First-principles data

[r2SCAN+D3(BJ)] AgNCO [P21/m], uniaxial strain ∥ [100]: -3%: calculated Eg = 3.35 eV
[rVV10] Cu2SnBr6 [R-3], at 8 GPa (remark: doubtful: the gap is so narrow that the bands may be crossed or inverted): calculated Eg = 0.10 eV
[HSE06] Ga2AlP3 [C222], fixed Ga2AlAs3 cell: calculated Eg = 2.14 eV
[SCAN+rVV10] PtIn2 [Fm-3m]: calculated Eg = 0.00 eV